{"compound": "bixbyite In2O3", "method": "HSE06", "theoretical direct band gap [eV]": 2.60, "expt.": "optical gap 3.71 eV (bixbyite)"}
{"compound": "Al1 Sb1 Te1 Zn1", "space_group": "Pmn21", "method": "HSE06", "theoretical direct band gap [eV]": 2.21}